Calculated properties

Q: What does r2SCAN+U give for Mo2O3 (molybdenum(III) oxide) (space group Pbcn, orthorhombic)?
A: The magnetic moment per atom is 0.00 μB/atom.

Q: What does r2SCAN give for Cu5GaO4 (space group P21/m)?
A: The magnetic moment per atom is 0.00 μB/atom.

Q: What does r2SCAN give for RaRhCuH6 (space group P21/c, monoclinic)?
A: The magnetic moment per atom is 0.00 μB/atom.

Q: What does r2SCAN+U give for GaRuNbO6 (space group P-1)?
A: The magnetic moment per atom is 0.00 μB/atom.

Q: What does r2SCAN give for Ba7Lu3Bi5O24 (space group P21/m, monoclinic)?
A: The magnetic moment per atom is 0.00 μB/atom.

Task: estimate the r2SCAN result for LaFeSiH (space group P4/nmm, tetragonal).
Answer: magnetic moment per atom 0.00 μB/atom

Q: What does r2SCAN+U give for MnSi2B2O8 (space group Pnma, orthorhombic) (remark: the magnetic order is undecided)?
A: The magnetic moment per atom is 0.00 μB/atom.

Q: What does r2SCAN+rVV10 give for Cu3SF (space group P21, monoclinic)?
A: The magnetic moment per atom is 0.00 μB/atom.

Task: estimate the r2SCAN result for RhSF (space group P63mc, hexagonal).
Answer: magnetic moment per atom 0.00 μB/atom

Task: estimate the r2SCAN+rVV10 result for Ni2HfZrS6 (space group P3m1, trigonal).
Answer: magnetic moment per atom 0.03 μB/atom

Q: What does r2SCAN+rVV10 give for GeSbBr8 (space group P42/nnm)?
A: The magnetic moment per atom is 0.00 μB/atom.

Task: estimate the r2SCAN result for CoZn2Si (space group P1, triclinic) (remark: the magnetic order is undecided).
Answer: magnetic moment per atom 0.02 μB/atom

Q: What does r2SCAN+rVV10 give for CuAg2P (space group P63cm, hexagonal)?
A: The magnetic moment per atom is 0.00 μB/atom.

Q: What does r2SCAN+rVV10 give for Cr2RuS5 (space group C2/c, monoclinic)?
A: The magnetic moment per atom is 0.00 μB/atom.

Q: What does r2SCAN give for NiZrWN4 (space group P2/c, monoclinic)?
A: The magnetic moment per atom is 0.00 μB/atom.

Q: What does r2SCAN give for Th2MnAl3 (space group P63/mmc, hexagonal)?
A: The magnetic moment per atom is 0.60 μB/atom.

Q: What does r2SCAN give for SrCoMnN2 (space group Cc, monoclinic)?
A: The magnetic moment per atom is 0.00 μB/atom.

Q: What does r2SCANh give for PbB4O7 (lead tetraborate) (space group Pmn21, orthorhombic)?
A: The magnetic moment per atom is 0.00 μB/atom.

Q: What does r2SCAN give for SrCrN2 (space group I-42d, tetragonal)?
A: The magnetic moment per atom is 0.50 μB/atom.

Q: What does r2SCAN give for PtHfIrO6 (space group Pmn21) (remark: the magnetic order is undecided)?
A: The magnetic moment per atom is 0.02 μB/atom.

Q: What does r2SCAN give for Pb2ScOsO6 (space group C2/m)?
A: The magnetic moment per atom is 0.00 μB/atom.

Task: estimate the r2SCAN+rVV10 result for Tl2Cd3Te4 (space group P-3m1).
Answer: magnetic moment per atom 0.00 μB/atom

Q: What does r2SCAN give for Co2Ru5 (space group C2/m, monoclinic) (remark: the magnetic order is undecided)?
A: The magnetic moment per atom is 0.56 μB/atom.

Q: What does r2SCAN+rVV10 give for CuP2 (space group P21/c)?
A: The magnetic moment per atom is 0.00 μB/atom.